Calculated properties

GGA-PBEsol predicts that TaNbO5 (Pm) has an a of 3.840 Å, a unit-cell edge length b of 3.856 Å, a lattice parameter c of 6.775 Å, a ρ of 6.095 g/cc, a mean nearest-neighbour (NN) spacing of 1.923 Å and a conventional unit cell angle β of 106.1 °. HSE gives Sr2HfSnO6 (Fm-3m) a calculated E_g (direct) of 5.432 eV. vdW-DF-cx predicts that Si7C4Ge3 (Cm) has a DOS within ~0.4 eV of E_F of 0.125 states/eV per atom. PBE+D3(BJ) gives Mo2Re2S7Se (P3m1) an a of 3.146 Å, a lattice parameter c of 24.20 Å, a ρ of 6.945 g/cc and a mean nearest-neighbour (NN) spacing of 2.405 Å. GGA-PBE gives HfSn3Se8 (P-4m2) (under 2 GPa) (remark: doubtful: the average over energy may be far from the value at the Fermi level itself, and can even change the other way) a DOS within ~0.4 eV of E_F of 0.242 states/eV per atom. DFT-LDA gives CsPbBr2Cl (P4/mmm) (+2% biaxial strain in the (110) plane, other dimensions held) a mean nearest-neighbour (NN) spacing of 3.106 Å, a shortest center-to-vertex distance in the Cs coordination polyhedron of 4.057 Å and a maximum first-shell Cs–neighbour separation r_max of 4.178 Å. PET-OMAD-S (machine-learned potential) predicts that AuAgCu2 (P4/mmm) (remark: without LO-TO splitting) has a highest phonon wavenumber at q = 0 (without LO–TO splitting) of 207 cm^-1. SevenNet-l3i5 (machine-learned potential) predicts that HfSn3S8 (I-42m) has a minimum optical phonon frequency ω_min at the Γ point (imaginary modes negative) of -32.09 cm^-1.